First-principles data

| crystal | space group | system | functional | energy of formation [eV/atom] |
|---|---|---|---|---|
| K4ThSe4 | C2/m | - | SevenNet-l3i5+D3(BJ) (machine-learned potential) | -1.5 |
| FePdNi2N | P4/mmm | - | GGA-PBEsol | -0.1 |
| Cs2K2HfSe4 | C222 | - | r²SCAN | -1.5 |
| Sc3IrRhPb | I4/mmm | I4/mmm order with 80% unlike pairs | r²SCAN | -0.9 |